When Au5Pd (P4/mmm) is calculated with DFT-r2SCAN, the cell volume per atom is 17 Å³ per atom.
When Co3N (P6_322) (biaxially strained by -1.5% in the (11-20) plane) is calculated with DFT-HSE06, the N(E) within ~0.2 eV of EF is 0.097 states/eV per atom, the degree of spin polarisation around EF is 28.71 % and the maximum site-projected spin moment is 1.464 μ_B.
When CaWSe4 (P2/c) is calculated with DFT-HSE06, the E_form is -0.7 eV/atom.
We ran LDA+SOC on CaCoSb2 (P4/nmm) (at p = 8 GPa) and found that its N(E) within ~0.2 eV of EF is 0.617 states/eV per atom, its maximum site-projected spin moment is 0.457 μ_B and its largest magnitude of the atomic orbital moment μL is 0.034 μ_B.
We ran DFT-PBEsol on CdY (Pm-3m) and found that its N(E) within ~0.2 eV of EF is 1.130 states/eV per atom, its Fermi-surface average of vF is 3.091 10⁵ m/s, its Hill-averaged shear modulus GH is 29.62 GPa, its VRH Young's modulus is 77.07 GPa, its stiffness matrix element C11 is 84.18 GPa and its stiffness matrix element C12 is 54.80 GPa.
We ran PET-OMat-S (machine-learned potential) on CrHf2NbN4 (I-4m2) and found that its cell volume per atom is 11 Å³ per atom.
We ran DFT-PBEsol on TiCr2AlC2 (P63/mmc) (-1% uniaxial strain along [0001]) and found that its cell volume per atom is 11 Å³ per atom.
We ran DFT-r2SCAN on GeSi4C7 (Amm2) and found that its N(E) within ~0.4 eV of EF is 0.191 states/eV per atom.
We ran LAK on gamma-CuTi-type TiAg (uniaxially strained by -0.8% along [110]) and found that its N(E) within ~0.2 eV of EF is 0.376 states/eV per atom.
We ran DFT-PBEsol on Mo2RhAl (P4/mmm) and found that its cell volume per atom is 15 Å³ per atom.
We ran DFT-PBEsol on MnRh5Ag2 (I4/mmm) (remark: not the ground state) and found that its cell volume per atom is 14 Å³ per atom.
When CePt2Zn3 (P6/mmm) is calculated with TASK, the N(E) within ~0.2 eV of EF is 1.044 states/eV per atom, the degree of spin polarisation around EF is 60.76 % and the maximum site-projected spin moment is 0.775 μ_B.